Relaxed structures from a DFT study of Mo on Si's site at the Si core of the Frank partial of vacancy type in SiC (P63mc)

They can include metastable forms and reference structures, such as a clean host or a free molecule. Learned potentials proposed many of the starting structures, and made any amorphous part.

The defect in the perfect supercell (C384MoSi383, net moment 2 μB), relaxed in r2SCAN:
768
Lattice="15.992 -20.1532 0 15.992 20.1532 0 0 0 12.3107" pbc="T T T"
C 15.992 -18.174 0
Si 17.779 -17.62 0
C 17.779 -15.725 0
Si 15.992 -15.117 0
C 10.66 -13.226 0
C 15.992 -13.226 0
C 21.324 -13.226 0
Si 14.215 -12.595 0
Si 19.547 -12.594 0
C 8.884 -10.702 0
C 14.215 -10.7 0
C 19.546 -10.7 0
Si 10.661 -10.077 0
Si 15.992 -10.077 0
Si 21.323 -10.077 0
C 10.662 -8.189 0
C 15.992 -8.188 0
C 21.322 -8.189 0
Si 7.109 -7.559 0
Si 12.439 -7.558 0
Si 17.769 -7.558 0
Si 23.099 -7.558 0
C 7.111 -5.665 0
C 12.44 -5.663 0
C 17.769 -5.663 0
C 23.098 -5.664 0
Si 5.335 -5.042 0
Si 10.663 -5.04 0
Si 15.992 -5.039 0
Si 21.321 -5.04 0
Si 26.65 -5.041 0
C 5.336 -3.153 0
C 10.664 -3.151 0
C 15.992 -3.151 0
C 21.32 -3.151 0
C 26.649 -3.151 0
Si 3.559 -2.525 0
Si 8.888 -2.52 0
Si 14.216 -2.52 0
Si 19.544 -2.52 0
Si 24.871 -2.52 0
C 30.035 -0.677 0
C 3.561 -0.628 0
C 8.89 -0.625 0
C 14.216 -0.625 0
C 19.543 -0.625 0
C 24.866 -0.625 0
Si 5.34 -0.002 0
Si 10.665 -0.001 0
Si 15.992 -0.001 0
Si 21.319 -0.001 0
Si 26.641 -0.002 0
C 5.335 1.888 0
C 10.664 1.887 0
C 15.992 1.888 0
C 21.32 1.888 0
C 26.649 1.887 0
Si 7.112 2.519 0
Si 12.44 2.519 0
Si 17.768 2.519 0
Si 23.097 2.519 0
Si 28.427 2.52 0
C 7.11 4.414 0
C 12.44 4.413 0
C 17.769 4.414 0
C 23.098 4.413 0
C 28.429 4.416 0
Si 5.333 5.039 0
Si 10.663 5.037 0
Si 15.992 5.037 0
Si 21.322 5.037 0
Si 26.652 5.038 0
C 10.662 6.926 0
C 15.992 6.926 0
C 21.322 6.926 0
Si 8.885 7.557 0
Si 14.215 7.557 0
Si 19.546 7.557 0
Si 24.876 7.557 0
C 8.884 9.451 0
C 14.215 9.451 0
C 19.546 9.451 0
Si 10.661 10.074 0
Si 15.992 10.075 0
Si 21.323 10.074 0
C 10.66 11.963 0
C 15.992 11.964 0
C 21.325 11.961 0
Si 12.436 12.593 0
Si 17.768 12.596 0
C 12.435 14.486 0
C 17.768 14.494 0
Si 15.991 15.126 0
C 15.991 17.046 0
Si 14.171 17.613 0
Mo 15.99 20.063 0.001
Si 15.097 -17.62 1.546
C 15.098 -15.725 1.547
Si 13.323 -15.11 1.541
Si 18.661 -15.11 1.54
C 13.324 -13.223 1.539
C 18.659 -13.223 1.54
Si 11.548 -12.594 1.539
Si 16.881 -12.595 1.539
C 11.549 -10.7 1.539
C 16.881 -10.7 1.539
C 22.211 -10.701 1.539
Si 7.996 -10.078 1.539
Si 13.327 -10.077 1.539
Si 18.657 -10.077 1.539
C 7.997 -8.19 1.539
C 13.327 -8.188 1.539
C 18.657 -8.188 1.539
C 23.987 -8.19 1.539
Si 9.774 -7.558 1.539
Si 15.104 -7.558 1.539
Si 20.434 -7.558 1.539
Si 25.764 -7.559 1.539
C 9.775 -5.664 1.539
C 15.104 -5.663 1.539
C 20.433 -5.663 1.539
C 25.763 -5.664 1.539
Si 7.999 -5.04 1.539
Si 13.328 -5.039 1.539
Si 18.657 -5.039 1.539
Si 23.986 -5.04 1.539
C 2.681 -3.165 1.542
C 8.001 -3.152 1.539
C 13.328 -3.151 1.539
C 18.656 -3.151 1.539
C 23.984 -3.151 1.539
C 29.306 -3.166 1.549
Si 6.225 -2.521 1.539
Si 11.552 -2.52 1.539
Si 16.88 -2.52 1.539
Si 22.208 -2.52 1.539
Si 27.531 -2.522 1.544
C 6.227 -0.626 1.54
C 11.553 -0.625 1.539
C 16.88 -0.625 1.539
C 22.205 -0.625 1.539
Si 8.003 -0.001 1.539
Si 13.329 -0.001 1.539
Si 18.656 -0.001 1.539
Si 23.981 -0.001 1.54
C 2.672 1.89 1.541
C 8 1.888 1.539
C 13.328 1.888 1.539
C 18.656 1.888 1.539
C 23.984 1.887 1.539
C 29.312 1.89 1.542
Si 4.449 2.521 1.54
Si 9.776 2.519 1.539
Si 15.104 2.519 1.539
Si 20.433 2.519 1.539
Si 25.761 2.519 1.539
C 4.446 4.415 1.54
C 9.775 4.413 1.539
C 15.104 4.413 1.539
C 20.433 4.413 1.539
C 25.763 4.414 1.539
Si 7.998 5.037 1.539
Si 13.328 5.037 1.539
Si 18.657 5.037 1.539
Si 23.987 5.037 1.539
C 7.997 6.926 1.539
C 13.327 6.926 1.539
C 18.657 6.926 1.539
C 23.987 6.926 1.539
Si 6.22 7.557 1.539
Si 11.55 7.557 1.539
Si 16.88 7.557 1.539
Si 22.211 7.556 1.539
C 11.55 9.451 1.539
C 16.881 9.452 1.539
C 22.211 9.451 1.539
Si 7.996 10.075 1.539
Si 13.327 10.075 1.539
Si 18.657 10.075 1.538
C 13.326 11.964 1.539
C 18.658 11.964 1.538
Si 15.104 12.596 1.537
Si 20.437 12.592 1.539
C 15.103 14.494 1.537
C 20.44 14.484 1.539
Si 13.32 15.105 1.543
Si 18.665 15.106 1.54
C 27.508 -0.627 1.554
Si 2.704 0.002 1.562
Si 29.277 0.002 1.558
Si 16.902 17.613 1.574
C 0.975 -0.677 1.681
C 15.991 -18.262 3.082
Si 17.77 -17.633 3.078
C 17.769 -15.738 3.077
Si 15.991 -15.11 3.08
C 10.66 -13.226 3.078
C 15.993 -13.223 3.079
C 21.324 -13.227 3.078
Si 14.215 -12.594 3.078
Si 19.547 -12.594 3.079
C 8.884 -10.701 3.078
C 14.215 -10.7 3.078
C 19.546 -10.7 3.078
Si 10.661 -10.077 3.078
Si 15.992 -10.077 3.078
Si 21.323 -10.077 3.078
C 10.662 -8.189 3.078
C 15.992 -8.188 3.078
C 21.322 -8.189 3.078
Si 7.109 -7.559 3.078
Si 12.439 -7.558 3.078
Si 17.769 -7.558 3.078
Si 23.099 -7.559 3.078
C 7.111 -5.665 3.078
C 12.44 -5.663 3.078
C 17.769 -5.663 3.078
C 23.098 -5.664 3.078
Si 5.335 -5.042 3.078
Si 10.664 -5.04 3.078
Si 15.992 -5.039 3.078
Si 21.321 -5.04 3.078
Si 26.649 -5.042 3.079
C 5.339 -3.154 3.079
C 10.665 -3.151 3.078
C 15.992 -3.151 3.078
C 21.32 -3.151 3.078
C 26.646 -3.154 3.081
Si 3.565 -2.522 3.082
Si 8.889 -2.52 3.078
Si 14.216 -2.52 3.078
Si 19.544 -2.52 3.078
Si 24.87 -2.521 3.08
C 3.586 -0.627 3.094
C 8.89 -0.625 3.078
C 14.216 -0.625 3.077
C 19.543 -0.625 3.078
C 24.862 -0.626 3.083
C 30.204 -0.627 3.078
Si 0.002 0.003 3.115
Si 5.351 0 3.085
Si 10.666 -0.001 3.078
Si 15.992 -0.001 3.077
Si 21.318 -0.001 3.078
Si 26.634 0 3.087
C 5.338 1.889 3.079
C 10.664 1.888 3.078
C 15.992 1.888 3.078
C 21.32 1.888 3.078
C 26.647 1.889 3.081
Si 7.113 2.52 3.079
Si 12.44 2.519 3.078
Si 17.768 2.519 3.078
Si 23.096 2.519 3.078
Si 28.424 2.522 3.08
C 7.111 4.414 3.078
C 12.44 4.413 3.078
C 17.769 4.413 3.078
C 23.098 4.414 3.078
C 28.426 4.416 3.079
Si 5.333 5.038 3.079
Si 10.663 5.037 3.078
Si 15.992 5.037 3.078
Si 21.322 5.037 3.078
Si 26.65 5.038 3.078
C 10.662 6.926 3.078
C 15.992 6.926 3.078
C 21.322 6.926 3.078
Si 8.885 7.556 3.078
Si 14.215 7.556 3.078
Si 19.545 7.557 3.078
Si 24.875 7.557 3.078
C 8.884 9.451 3.078
C 14.215 9.451 3.078
C 19.546 9.452 3.077
Si 10.661 10.074 3.078
Si 15.992 10.075 3.077
Si 21.323 10.074 3.078
C 10.66 11.962 3.078
C 15.992 11.964 3.077
C 21.324 11.963 3.078
Si 12.436 12.591 3.079
Si 17.77 12.593 3.078
C 12.434 14.484 3.081
C 17.77 14.487 3.079
Si 15.99 15.105 3.083
C 15.987 16.988 3.089
Si 14.212 17.628 3.079
Si 15.101 -17.63 4.619
C 15.102 -15.736 4.618
Si 13.325 -15.114 4.617
Si 18.658 -15.116 4.616
C 13.326 -13.225 4.617
C 18.658 -13.226 4.617
Si 11.549 -12.595 4.617
Si 16.881 -12.594 4.617
C 11.55 -10.701 4.616
C 16.881 -10.7 4.617
C 22.211 -10.702 4.617
Si 7.996 -10.078 4.617
Si 13.327 -10.077 4.617
Si 18.658 -10.077 4.617
C 7.997 -8.19 4.617
C 13.327 -8.188 4.617
C 18.657 -8.188 4.617
C 23.987 -8.19 4.617
Si 9.774 -7.558 4.617
Si 15.104 -7.557 4.617
Si 20.434 -7.558 4.617
Si 25.763 -7.56 4.617
C 9.775 -5.664 4.617
C 15.104 -5.663 4.616
C 20.433 -5.663 4.616
C 25.761 -5.666 4.617
Si 7.999 -5.04 4.617
Si 13.328 -5.04 4.616
Si 18.657 -5.04 4.616
Si 23.985 -5.041 4.617
C 2.667 -3.151 4.617
C 8.002 -3.152 4.617
C 13.329 -3.151 4.616
C 18.656 -3.151 4.616
C 23.983 -3.152 4.618
C 29.315 -3.153 4.617
Si 6.227 -2.521 4.618
Si 11.553 -2.52 4.616
Si 16.88 -2.52 4.616
Si 22.207 -2.52 4.617
Si 27.537 -2.521 4.617
C 0.892 -0.627 4.639
C 6.234 -0.626 4.621
C 11.554 -0.625 4.616
C 16.879 -0.625 4.616
C 22.204 -0.625 4.618
C 27.535 -0.626 4.618
Si 2.672 -0.003 4.62
Si 8.007 -0.001 4.619
Si 13.329 -0.001 4.616
Si 18.655 -0.001 4.616
Si 23.978 -0.001 4.619
Si 29.312 -0.001 4.619
C 2.667 1.887 4.617
C 8.001 1.888 4.617
C 13.329 1.888 4.616
C 18.656 1.888 4.616
C 23.983 1.888 4.617
C 29.316 1.888 4.617
Si 4.445 2.518 4.617
Si 9.777 2.519 4.617
Si 15.105 2.519 4.616
Si 20.432 2.519 4.616
Si 25.76 2.52 4.618
C 4.443 4.413 4.617
C 9.775 4.413 4.617
C 15.104 4.413 4.616
C 20.433 4.414 4.616
C 25.762 4.415 4.617
Si 7.998 5.037 4.617
Si 13.328 5.037 4.616
Si 18.657 5.037 4.616
Si 23.986 5.038 4.617
C 7.997 6.926 4.617
C 13.327 6.925 4.616
C 18.657 6.926 4.616
C 23.987 6.926 4.617
Si 6.22 7.557 4.617
Si 11.55 7.556 4.616
Si 16.88 7.556 4.616
Si 22.21 7.557 4.617
C 11.549 9.45 4.617
C 16.881 9.451 4.616
C 22.211 9.451 4.617
Si 7.996 10.075 4.617
Si 13.326 10.073 4.617
Si 18.658 10.074 4.617
C 13.325 11.96 4.617
C 18.658 11.963 4.617
Si 15.102 12.591 4.617
Si 20.435 12.594 4.617
C 15.1 14.483 4.619
C 20.436 14.489 4.617
Si 13.324 15.11 4.618
Si 18.658 15.113 4.617
Si 16.88 17.631 4.622
C 15.99 -18.263 6.155
Si 17.769 -17.635 6.155
C 17.769 -15.74 6.155
Si 15.992 -15.114 6.155
C 10.66 -13.226 6.155
C 15.993 -13.225 6.155
C 21.324 -13.227 6.155
Si 14.215 -12.595 6.155
Si 19.547 -12.596 6.155
C 8.885 -10.701 6.155
C 14.215 -10.7 6.155
C 19.546 -10.701 6.155
Si 10.662 -10.078 6.155
Si 15.992 -10.076 6.155
Si 21.323 -10.078 6.155
C 10.662 -8.189 6.155
C 15.992 -8.188 6.155
C 21.322 -8.189 6.155
Si 7.109 -7.559 6.155
Si 12.439 -7.558 6.155
Si 17.769 -7.557 6.155
Si 23.098 -7.559 6.155
C 7.11 -5.664 6.155
C 12.44 -5.663 6.155
C 17.769 -5.663 6.155
C 23.097 -5.665 6.155
Si 5.333 -5.04 6.155
Si 10.664 -5.04 6.155
Si 15.992 -5.039 6.155
Si 21.32 -5.04 6.155
Si 26.65 -5.041 6.155
C 5.335 -3.151 6.155
C 10.666 -3.151 6.155
C 15.992 -3.151 6.155
C 21.319 -3.152 6.155
C 26.649 -3.153 6.155
Si 3.558 -2.52 6.155
Si 8.89 -2.52 6.155
Si 14.216 -2.52 6.155
Si 19.543 -2.52 6.155
Si 24.872 -2.52 6.155
C 3.563 -0.626 6.155
C 8.895 -0.625 6.155
C 14.216 -0.625 6.155
C 19.541 -0.625 6.155
C 24.87 -0.625 6.155
C 30.204 -0.626 6.155
Si -0.002 0.001 6.155
Si 5.34 -0.002 6.155
Si 10.668 -0.001 6.155
Si 15.992 -0.001 6.155
Si 21.316 -0.001 6.155
Si 26.647 -0.001 6.155
C 5.335 1.887 6.155
C 10.665 1.888 6.155
C 15.992 1.888 6.155
C 21.319 1.888 6.155
C 26.649 1.888 6.155
Si 7.112 2.519 6.155
Si 12.441 2.519 6.155
Si 17.768 2.519 6.155
Si 23.095 2.52 6.155
Si 28.426 2.52 6.155
C 7.109 4.413 6.155
C 12.44 4.413 6.155
C 17.769 4.413 6.155
C 23.097 4.414 6.155
C 28.428 4.414 6.155
Si 5.332 5.037 6.155
Si 10.663 5.037 6.155
Si 15.992 5.037 6.155
Si 21.321 5.037 6.155
Si 26.651 5.038 6.155
C 10.662 6.925 6.155
C 15.992 6.926 6.155
C 21.322 6.926 6.155
Si 8.885 7.557 6.155
Si 14.215 7.556 6.155
Si 19.545 7.557 6.155
Si 24.876 7.557 6.155
C 14.215 9.45 6.155
C 8.884 9.451 6.155
C 19.546 9.451 6.155
Si 10.661 10.074 6.155
Si 15.992 10.073 6.155
Si 21.323 10.075 6.155
C 10.66 11.962 6.155
C 15.992 11.961 6.155
C 21.323 11.964 6.155
Si 12.436 12.592 6.155
Si 17.769 12.593 6.155
C 12.435 14.487 6.155
C 17.769 14.489 6.155
Si 15.99 15.109 6.155
C 15.989 16.997 6.155
Si 14.213 17.631 6.155
Si 15.101 -17.63 7.692
C 15.102 -15.736 7.693
Si 13.325 -15.114 7.693
Si 18.658 -15.116 7.694
C 13.326 -13.225 7.694
C 18.658 -13.227 7.694
Si 11.549 -12.595 7.694
Si 16.881 -12.594 7.694
C 11.55 -10.701 7.694
C 16.881 -10.7 7.694
C 22.211 -10.702 7.694
Si 7.996 -10.078 7.694
Si 13.327 -10.077 7.694
Si 18.658 -10.077 7.694
C 7.997 -8.19 7.694
C 13.327 -8.188 7.694
C 18.657 -8.188 7.694
C 23.987 -8.19 7.694
Si 9.774 -7.558 7.694
Si 15.104 -7.557 7.694
Si 20.434 -7.558 7.694
Si 25.763 -7.56 7.694
C 9.775 -5.664 7.694
C 15.104 -5.663 7.694
C 20.433 -5.663 7.694
C 25.761 -5.666 7.693
Si 7.999 -5.04 7.694
Si 13.328 -5.04 7.694
Si 18.657 -5.04 7.694
Si 23.985 -5.041 7.694
C 2.667 -3.151 7.694
C 8.002 -3.152 7.693
C 13.329 -3.151 7.694
C 18.656 -3.151 7.694
C 23.983 -3.152 7.693
C 29.315 -3.153 7.693
Si 6.227 -2.521 7.693
Si 11.553 -2.52 7.694
Si 16.88 -2.52 7.694
Si 22.207 -2.52 7.693
Si 27.537 -2.521 7.693
C 0.892 -0.627 7.672
C 6.234 -0.626 7.69
C 11.554 -0.625 7.695
C 16.879 -0.625 7.694
C 22.204 -0.625 7.692
C 27.535 -0.626 7.693
Si 2.672 -0.003 7.69
Si 8.006 -0.001 7.692
Si 13.329 -0.001 7.694
Si 18.655 -0.001 7.694
Si 23.978 -0.001 7.691
Si 29.312 -0.001 7.692
C 2.667 1.887 7.694
C 8.001 1.888 7.693
C 13.329 1.888 7.694
C 18.656 1.888 7.694
C 23.983 1.888 7.693
C 29.316 1.888 7.694
Si 4.445 2.518 7.694
Si 9.777 2.519 7.694
Si 15.105 2.519 7.694
Si 20.432 2.519 7.694
Si 25.76 2.52 7.693
C 4.443 4.413 7.694
C 9.775 4.413 7.694
C 15.104 4.413 7.694
C 20.433 4.414 7.694
C 25.762 4.415 7.693
Si 7.998 5.037 7.694
Si 13.328 5.037 7.694
Si 18.657 5.037 7.694
Si 23.986 5.038 7.694
C 7.997 6.926 7.694
C 13.327 6.925 7.694
C 18.657 6.926 7.694
C 23.987 6.926 7.694
Si 6.22 7.557 7.694
Si 11.55 7.556 7.694
Si 16.88 7.556 7.694
Si 22.21 7.557 7.694
C 11.549 9.45 7.694
C 16.881 9.451 7.695
C 22.211 9.451 7.694
Si 7.996 10.075 7.694
Si 13.326 10.073 7.694
Si 18.658 10.074 7.694
C 13.325 11.96 7.693
C 18.658 11.963 7.694
Si 15.102 12.591 7.693
Si 20.435 12.594 7.694
C 15.1 14.483 7.692
C 20.436 14.489 7.694
Si 13.324 15.11 7.693
Si 18.658 15.113 7.694
Si 16.88 17.631 7.689
C 15.991 -18.262 9.229
Si 17.77 -17.633 9.233
C 17.769 -15.738 9.234
Si 15.991 -15.11 9.23
C 10.66 -13.226 9.233
C 15.993 -13.223 9.232
C 21.324 -13.227 9.232
Si 14.215 -12.594 9.233
Si 19.547 -12.594 9.232
C 8.884 -10.701 9.233
C 14.215 -10.7 9.233
C 19.546 -10.7 9.232
Si 10.661 -10.077 9.233
Si 15.992 -10.077 9.233
Si 21.323 -10.077 9.233
C 10.662 -8.189 9.233
C 15.992 -8.188 9.233
C 21.322 -8.189 9.233
Si 7.109 -7.559 9.233
Si 12.439 -7.558 9.233
Si 17.769 -7.558 9.233
Si 23.099 -7.559 9.233
C 7.111 -5.665 9.232
C 12.44 -5.663 9.233
C 17.769 -5.663 9.233
C 23.098 -5.664 9.233
Si 5.335 -5.042 9.232
Si 10.664 -5.04 9.233
Si 15.992 -5.039 9.233
Si 21.321 -5.04 9.233
Si 26.649 -5.042 9.231
C 5.339 -3.154 9.231
C 10.665 -3.151 9.233
C 15.992 -3.151 9.233
C 21.32 -3.151 9.233
C 26.646 -3.154 9.229
Si 3.565 -2.522 9.229
Si 8.889 -2.52 9.233
Si 14.216 -2.52 9.233
Si 19.544 -2.52 9.233
Si 24.87 -2.521 9.231
C 3.586 -0.627 9.217
C 8.89 -0.625 9.233
C 14.216 -0.625 9.233
C 19.543 -0.625 9.233
C 24.862 -0.626 9.228
C 30.204 -0.627 9.232
Si 0.002 0.003 9.196
Si 5.351 0 9.226
Si 10.666 -0.001 9.233
Si 15.992 -0.001 9.233
Si 21.318 -0.001 9.232
Si 26.634 0 9.224
C 5.338 1.888 9.232
C 10.664 1.888 9.233
C 15.992 1.888 9.233
C 21.32 1.888 9.233
C 26.647 1.889 9.23
Si 7.113 2.52 9.232
Si 12.44 2.519 9.233
Si 17.768 2.519 9.233
Si 23.096 2.519 9.233
Si 28.424 2.522 9.23
C 7.111 4.414 9.232
C 12.44 4.413 9.233
C 17.769 4.413 9.233
C 23.098 4.414 9.233
C 28.426 4.416 9.231
Si 5.333 5.038 9.232
Si 10.663 5.037 9.233
Si 15.992 5.037 9.233
Si 21.322 5.037 9.233
Si 26.65 5.038 9.232
C 10.662 6.926 9.233
C 15.992 6.926 9.233
C 21.322 6.926 9.233
Si 8.885 7.556 9.233
Si 14.215 7.556 9.233
Si 19.545 7.557 9.233
Si 24.875 7.557 9.233
C 8.884 9.451 9.233
C 14.215 9.451 9.233
C 19.546 9.452 9.233
Si 10.661 10.074 9.233
Si 15.992 10.075 9.233
Si 21.323 10.074 9.233
C 10.66 11.962 9.233
C 15.992 11.964 9.233
C 21.324 11.963 9.232
Si 12.436 12.591 9.231
Si 17.77 12.593 9.232
C 12.434 14.484 9.23
C 17.77 14.487 9.232
Si 15.99 15.105 9.227
C 15.987 16.987 9.221
Si 14.212 17.628 9.232
C 0.974 -0.677 10.63
Si 2.704 0.002 10.749
Si 16.902 17.612 10.736
Si 15.098 -17.62 10.765
C 15.098 -15.725 10.764
Si 13.323 -15.11 10.77
Si 18.661 -15.111 10.771
C 13.324 -13.223 10.772
C 18.659 -13.223 10.77
Si 11.548 -12.594 10.772
Si 16.881 -12.595 10.772
C 11.549 -10.7 10.772
C 16.881 -10.7 10.772
C 22.211 -10.701 10.772
Si 7.996 -10.078 10.772
Si 13.327 -10.077 10.772
Si 18.657 -10.077 10.772
C 7.997 -8.19 10.772
C 13.327 -8.188 10.772
C 18.657 -8.188 10.772
C 23.987 -8.19 10.772
Si 9.774 -7.558 10.772
Si 15.104 -7.558 10.772
Si 20.434 -7.558 10.772
Si 25.764 -7.559 10.772
C 9.775 -5.664 10.772
C 15.104 -5.663 10.772
C 20.433 -5.663 10.772
C 25.763 -5.664 10.771
Si 7.999 -5.04 10.772
Si 13.328 -5.039 10.772
Si 18.657 -5.039 10.772
Si 23.986 -5.04 10.771
C 2.681 -3.165 10.769
C 8.001 -3.152 10.772
C 13.328 -3.151 10.772
C 18.656 -3.151 10.772
C 23.984 -3.151 10.771
C 29.306 -3.166 10.762
Si 6.225 -2.521 10.771
Si 11.552 -2.52 10.772
Si 16.88 -2.52 10.772
Si 22.208 -2.52 10.772
Si 27.531 -2.522 10.767
C 6.227 -0.626 10.771
C 11.553 -0.625 10.772
C 16.88 -0.625 10.772
C 22.205 -0.625 10.771
C 27.508 -0.627 10.756
Si 8.003 -0.001 10.772
Si 13.329 -0.001 10.772
Si 18.656 -0.001 10.772
Si 23.981 -0.001 10.771
Si 29.276 0.002 10.753
C 2.672 1.89 10.77
C 8 1.888 10.772
C 13.328 1.888 10.772
C 18.656 1.888 10.772
C 23.984 1.887 10.771
C 29.312 1.89 10.768
Si 4.449 2.521 10.77
Si 9.776 2.519 10.772
Si 15.104 2.519 10.772
Si 20.433 2.519 10.772
Si 25.761 2.519 10.771
C 4.446 4.415 10.771
C 9.775 4.413 10.772
C 15.104 4.413 10.772
C 20.433 4.413 10.772
C 25.763 4.414 10.772
Si 7.998 5.037 10.772
Si 13.328 5.037 10.772
Si 18.657 5.037 10.772
Si 23.987 5.037 10.772
C 7.997 6.926 10.772
C 13.327 6.926 10.772
C 18.657 6.926 10.772
C 23.987 6.926 10.772
Si 6.22 7.557 10.772
Si 11.55 7.557 10.772
Si 16.88 7.557 10.772
Si 22.211 7.556 10.772
C 11.55 9.451 10.772
C 16.881 9.452 10.772
C 22.211 9.451 10.772
Si 7.996 10.075 10.772
Si 13.327 10.075 10.772
Si 18.657 10.075 10.772
C 13.326 11.964 10.772
C 18.658 11.964 10.772
Si 15.104 12.596 10.773
Si 20.437 12.592 10.772
C 15.103 14.494 10.773
C 20.44 14.484 10.772
Si 13.32 15.105 10.767
Si 18.665 15.105 10.77
